Computed values

At the hybrid DFT (HSE06) level, a vacancy of Be in wurtzite BeO (P63mc) (in its lowest form at each charge) (remark: not checked against measurements) shows an ε(0/-1) − E_VBM at ΔV/V = -1.5% (hydrostatic) of 1.815 eV, an ε(0/-1) − E_VBM at ΔV/V = +1.5% (hydrostatic) of 1.784 eV, a CTL (0/-1) referenced to the valence band edge, -2% in-plane biaxial strain on (001) of 1.907 eV, a CTL (0/-1) referenced to the valence band edge, +2% in-plane biaxial strain on (001) of 1.604 eV, an ε(0/-1) − E_VBM for the lowest-energy orientation under [100] uniaxial stress at -1% strain of 1.840 eV and an ε(0/-1) − E_VBM for the lowest-energy orientation under [100] uniaxial stress at +1% strain of 1.785 eV.
At the rev-vdW-DF2 level, H at the coincidence interface of Ir(111) with two sheets of graphene (1 solute per 0.83 nm², 13:16 surface-cell coincidence, twist 13.9°, graphene strain -0.5% and -0.5%) (remark: the same calculation in r2SCAN missed its lab check; an idealized interface, with no sites tried inside the graphene) shows an effect of solute on work of separation, per solute atom, Rice-Wang (positive = cohesion-enhancing, negative = embrittling), Ir-side fracture surface carrying the solute of -0.15 eV.
According to DFT (r2SCAN), a peroxo species hosting self-trapped holes (charge state +2) in amorphous In-Ga-Zn-O (cation composition 1:3:6) (within a few angstroms of a valence-band-edge oxygen atom, originally with one gallium neighbor at 1.87 Å and zinc neighbors at 1.94, 1.95 and 2.24 Å) (remark: a learned potential made the glass; not checked against measurements, and a related check on crystals missed; one site in one model) has an E_CBM - E(+2/0) of 1.63 eV and an E(+2/0) - E_VBM of 0.04 eV.
According to DFT (LDA), Mg-doped, O-deficient anatase TiO2 (1 Mg_Ti + 1 V_O in 16 f.u.) (stress-free Pm cell, most stable ordering found, in the frame of the ideal anatase cell with a ≤ b) (remark: not checked against measurements; the cell is polar, so this may be a frozen ferroelectric's response; includes local shifts around the defects) has an ionic polarization calculated from formal charges of 1.4 μC cm⁻².
According to HSE06-D3(BJ)//r2SCAN+rVV10, the reaction SiH2* → SiH* + H* (decomposition of an adsorbed fragment; the group's H moves to a surface Ge atom that is bonded to its site) bridging neighbouring atoms of two dimers in one row (Ge and Sn) on otherwise clean germanium (001)-(2×1) surface (slab model with a 2.56 nm² lateral cell) (remark: not checked against measurements; other bonds change too; the initial surface has a lower form; the surface rearranged as it relaxed) has a reaction energy ΔE of 0.54 eV.
At the r2SCAN+rVV10 with PBEsol's Born charges and ε∞ level, anatase TiO2 ((100) film at 0% biaxial strain, space group I41/amd, the ideal anatase cell's axes, single domain at 0 K and fixed strain) (remark: this method missed its lab check) shows a mean static relative permittivity of 47.7, an out-of-plane static dielectric constant of 57.6, a zero-frequency relative permittivity along a of 57.6, a static permittivity in the b direction of 57.8 and a static dielectric constant along c of 27.7.
According to r2SCAN with half a core hole, an O atom (neighbours Ga at 1.84 Å (which has 5 O), Zn at 1.92 Å (4 O), In at 2.10 Å (5 O)) in amorphous InGaZnO4 (cooled at 270 K/ps) (defect-free, quenched sample 3, 1 eV broadening, energy scale calibrated to ZnO's measured peak) (remark: such values missed their lab check; a learned potential made the glass) has an oxygen K-edge photoabsorption onset (defined by σ reaching 0.25 Mb) of 531.17 eV, a centre of gravity of the oxygen K-edge X-ray absorption spectrum over 528–548 eV of 538.86 eV, an energy position of peak 1 of 3 in the O K-edge X-ray absorption near-edge structure of 535.8 eV, an O K-edge XAS peak position (peak 2 of 3) of 540.6 eV and an O K-edge photoabsorption peak location (no. 3 of 3) of 545.0 eV.
At the PBEsol ΔSCF on r2SCAN+rVV10 geometries level, an O atom (bonded to N, and to Al of the surface) of intact adsorbed N2O on Al2O3(0001) (α phase, clean surface) (areal coverage of 0.73 per square nanometer) (remark: less sure, as electrons probably drifted into a level that the hole pulls down) shows a binding energy Eb of the oxygen 1s level with respect to the vacuum level of the surface without adsorbates (calibrated to one measured line) of 541.62 eV and an O 1s chemical shift referenced to the substrate's own O 1s line of 6.16 eV.
At the ωB97M-V//ωB97X-D3(BJ) level, Ge(OH)2⁻(g) → Ge(OH)⁻(g) + OH(g) (remark: not checked against measurements) shows a ΔE_diss(0 K) of 4.02 eV.
According to rev-vdW-DF2 on r2SCAN+rVV10 geometries, one W atom on free-standing pristine graphene, at 6% biaxial tension (remark: the same calculation in r2SCAN+rVV10 missed its lab check) has an E_sheet + E_free atom − E_sheet+atom at the most stable site of 1.63 eV and a saddle-point energy for permeation relative to the free atom of 0.59 eV.
At the r2SCAN on HSE06 geometries level, a C–N defect pair (C_Si–N_O) in α-quartz silica (charge 0, spin 1/2, about C1 symmetry, nucleus: C with 3 O at 1.39 Å and 1 N at 1.43 Å, part of the defect, 1.43 Å from the atom with the most spin) (remark: in a test radical the isotropic part was over 25% off the all-electron value) shows an A_iso(¹³C) of -29.6 MHz and a ¹³C anisotropic hyperfine parameter b (A∥ = a + 2b) of 2.00 MHz.
According to DFT (PBEsol), Ni on Al's site in Al3Ti (I4/mmm) (the 2b Al site, D022 structure) (remark: not checked against measurements; it's magnetic in only some functionals) has a formation energy relative to the most stable Ni site in the extreme Al-rich limit, where a native defect has zero formation energy of 2.07 eV, a formation energy relative to the most stable Ni site in the extreme Ti-rich limit, where a native defect has zero formation energy of 0.66 eV and a defect formation energy relative to the lowest-energy Ni site, with chemical potentials halfway between their extremes of 0.83 eV.
According to r2SCAN+rVV10, the reaction OH* + BuPO3H2 → O2P(OH)Bu* + H2O (BuPO3H2 = butylphosphonic acid) on non-crystalline HfO2 with 6.7 surface OH groups per square nanometer (1.19 nm² of surface per supercell) (remark: one patch of a glass that a learned potential made) has a dTS(H–O) of the bond formed in the reaction of 0.99 angstrom, a dTS(Hf–O) of the bond formed in the reaction of 2.83 angstrom, a dTS(O–H) of the bond cleaved in the reaction of 1.61 angstrom, a dTS(Hf–O) of the bond cleaved in the reaction of 2.35 angstrom and a lower bound on the imaginary frequency of the transition state of 53 1/cm.
According to LAK on r2SCAN geometries, GaN:Cd (P6₃mc) with [Cd] = 9.2×10²⁰ cm⁻³ (2.08% of Ga sites) (neutral dopants in a periodic supercell, undoped r2SCAN lattice parameters, without SOC) (remark: not checked against measurements) has an εv − εF of 0.070 eV and an EC − EF of 2.683 eV.
According to r2SCAN+rVV10, initially bare wurtzite ZnO(10-10), after adsorbing 1.5 H per nm² (1.34 nm² cell) (remark: from a provisional projection) has a mean ICOHP for H-O pairs where the added H binds to 1 O of -9.34 eV and a mean hydrogen–oxygen bond order (ICOBI) for added hydrogen bound to 1 O of 0.80.
At the transition-state theory on r2SCAN+rVV10 level, bis(ethylcyclopentadienyl)ruthenium adsorbed on a full inhibitor layer of aniline (bound by aniline + OH* → C6H6N* + H2O; 2.3 per nm²), less one molecule per cell, on hydroxylated m-ZrO2(-111) surface (4.5 bridging OH/nm²) (1.33 nm² of surface per supercell) (remark: not checked against measurements; with estimated vibrations) shows an activation energy for molecular desorption from the Arrhenius equation at 250 °C of 1.08 eV, a log10 of the desorption prefactor of the molecularly adsorbed species in s⁻¹ at 250 °C of 18.2, a log10 k_des (k_des in s⁻¹) for desorption of the intact molecule at 150 °C of 5.3, a log10 k_des (k_des in s⁻¹) for desorption of the intact molecule at 250 °C of 7.8 and a log10 k_des (k_des in s⁻¹) for desorption of the intact molecule at 350 °C of 9.5.
At the PBEsol + Boltzmann transport with a constant mean free path level, rhodium germanide (Pnma, #62) (at the r2SCAN equilibrium geometry, lattice constants ordered b < a < c) (remark: not checked against measurements) shows a three-axis average of the transverse orbital MR at a field-mean free path product of 100 T nm of 1.2 %, a three-axis average of the transverse orbital MR at a field-mean free path product of 1000 T nm of 37 %, a longitudinal orbital magnetoresistance Δρ/ρ at Bℓ = 100 T nm, averaged over three axes of 0.83 % and a longitudinal orbital magnetoresistance Δρ/ρ at Bℓ = 1000 T nm, averaged over three axes of 29 %.
At the DFT (r2SCAN) level, La-doped wurtzite AlN with La on 16.7% of cation sites, confined to alternate (0001) planes (σ = 0, Al40La8N48 supercell, monodomain) (remark: not checked against measurements) shows an e33 of 1.06 C m⁻², an e31 of -0.46 C m⁻², an e15 of -0.55 C m⁻² and an effective piezoelectric stress coefficient e31,f of a clamped film of -0.79 C m⁻².
At the rev-vdW-DF2//r2SCAN+rVV10 level, the reaction HfCl4 → HfCl3* + Cl* at a full inhibitor layer of pivalic acid (bound by tBuCOOH → C5H9O2* + ½ H2; 3.4 per nm²) on clean Cu(111) (1.48 nm² of surface per supercell) (remark: not checked against measurements; the inhibitors move aside, over an unknown barrier; the top may be a constrained point on the way into the layer) shows a transition-state energy referenced to the reactants at infinite separation of 0.99 eV and a change in transition-state energy on inhibition, inhibited minus uninhibited, most favourable site on each surface of 1.63 eV.
At the rev-vdW-DF2 level, an ordered monolayer of the phosphonic acid C12H11O3P (R-PO(OH)2 → RPO3H* + ½ H2, R = biphenyl-4-yl) on clean W(110) (molecules packed at 3.54 per nm², 1 to a cell) (remark: this kind of calculation missed its lab check) shows a monolayer thickness (top atom of the uncoated surface to top atom of the molecules, excluding H) of 9.9 angstrom.
At the B2GP-PLYP-D3(BJ)//ωB97X-D3(BJ) level, the gas-phase dissociative electron attachment e⁻ + PtMe2(cod) → PtMe(cod)⁻ (rearranged) + CH3 (cod: 1,5-cyclooctadiene) (remark: not checked against measurements) shows an Eth (thermochemical, 0 K) of 1.75 eV.
According to RPBE//rev-vdW-DF2, the reaction HMe-amd* → Me-amd* + H* on Ru/Si-terminated CsCl-type RuSi(110) (HMe-amd: N,N'-dimethylacetamidine, Me-amd: N,N'-dimethylacetamidinate) (remark: not checked against measurements) has a reaction energy at infinite separation of the adsorbed species of -0.03 eV.
At the hybrid DFT (HSE06) level, a Na atom occupying a Mo lattice site (Na_Mo) in 2H-molybdenum disulfide (remark: a lower state may be missing) shows a ZPL position for hole capture by a center of charge -2 of 0.89 eV, a Franck-Condon shift dFC for capture of a hole by a center of charge -2 of 0.03 eV, an Eem (radiative h⁺ capture, initial charge -2) of 0.86 eV and an emission bandwidth at 300 K for hole capture by a center of charge -2 of 0.09 eV.
According to optB88-vdW//rev-vdW-DF2, the reaction SiBr4* → SiBr3* + Br* on Si-terminated C54-TiSi2(111) (remark: the same calculation in rev-vdW-DF2 missed its lab check) has a forward activation barrier from the adsorbed reactant of 0.40 eV and an ETS − E(gas-phase reactant) of -0.20 eV.